Computed values

Q: What does r2SCAN give for cubic TaCo₂Al in Fm-3m (remark: doubtful)?
A: The spin polarization ratio near the Fermi energy is 97.53 %.

Task: estimate the mBEEF result for the (110) surface of Mg2TiAu3 in P4/mmm (8.9 Å film) (remark: doubtful).
Answer: spin polarization ratio near the Fermi energy 10.30 %

Q: What does PBEsol give for the (11-20) surface of rhombohedral Co₂Pd₂Ni₃ in R3m (d_slab = 3.9 Å) (remark: doubtful)?
A: The spin polarization ratio near the Fermi energy is -70.55 %.

Q: What does r2SCAN give for the (001) surface of tetragonal MnGaGe in I4/mmm (d_slab = 11.5 Å) (remark: doubtful)?
A: The spin polarization ratio near the Fermi energy is -14.21 %.

Q: What does r2SCAN give for Ti substituting for Hf in HfPd3 in Pm-3m (1 in 8) (remark: doubtful: the run may have ended in a false, metastable or unconverged electronic or spin state)?
A: The spin polarization ratio near the Fermi energy is 48.78 %, the total spin moment per cell is 0.786 Bohr magnetons and the maximum spin magnetic moment on a single atom is 0.741 Bohr magnetons.

Task: estimate the r2SCAN+D3(BJ)-ATM result for tetragonal VNbO₄ in I-4m2.
Answer: spin polarization ratio near the Fermi energy 91.10 % and maximum spin magnetic moment on a single atom 1.602 Bohr magnetons

Task: estimate the PBEsol result for a Zr atom occupying a Sc lattice site (next to 1 Co and 7 Ir) in trigonal Sc₃Ir₂Co in P-3m1 (5.56% Zr doping) (remark: doubtful: the average over energy may be far from the value at the Fermi level itself, and can even change the other way).
Answer: spin polarization ratio near the Fermi energy 18.30 %

Q: What does r2SCAN give for trigonal TlMnVBr₆ in P312?
A: The spin polarization ratio near the Fermi energy is 99.99 % and the maximum spin magnetic moment on a single atom is 4.553 Bohr magnetons.

Task: estimate the LDA result for the (100) surface of tetragonal Np₂Pd₂In in P4/mbm (d_slab = 3.8 Å) (remark: not the ground state).
Answer: spin polarization ratio near the Fermi energy 83.70 % and maximum spin magnetic moment on a single atom 3.582 Bohr magnetons

Q: What does HISS give for the (001) surface of tetragonal HoAu₂ in I4/mmm (d_slab = 4.5 Å)?
A: The spin polarization ratio near the Fermi energy is 14.10 % and the maximum spin magnetic moment on a single atom is 4.072 Bohr magnetons.

Task: estimate the r2SCAN result for a S atom occupying a F lattice site in cubic Rb₂NaTiF₆ in Fm-3m (1 out of 24) (remark: doubtful).
Answer: spin polarization ratio near the Fermi energy 41.77 %

Task: estimate the v2-sregTM result for CePt2RhB in P4/mmm.
Answer: spin polarization ratio near the Fermi energy 53.18 % and maximum spin magnetic moment on a single atom 0.761 Bohr magnetons

Task: estimate the PBEsol result for monoclinic Mn₂Fe₃Ni₅ in P2/m.
Answer: spin polarization ratio near the Fermi energy 12.83 % and maximum spin magnetic moment on a single atom 2.529 Bohr magnetons

Task: estimate the PBEsol result for the (110) surface of ScFeAl2 in P4/mmm (6.2 Å film) (remark: doubtful).
Answer: spin polarization ratio near the Fermi energy -30.78 %

Task: estimate the PBEsol result for rhombohedral Mg₂ZrNi₉ in R-3m (remark: doubtful).
Answer: spin polarization ratio near the Fermi energy -10.76 % and maximum spin magnetic moment on a single atom 0.176 Bohr magnetons

Task: estimate the MS-PBEl result for a Hg atom occupying an In lattice site in hexagonal CoNi₂InSb in P-6m2 (1 out of 6).
Answer: spin polarization ratio near the Fermi energy -15.34 % and maximum spin magnetic moment on a single atom 0.551 Bohr magnetons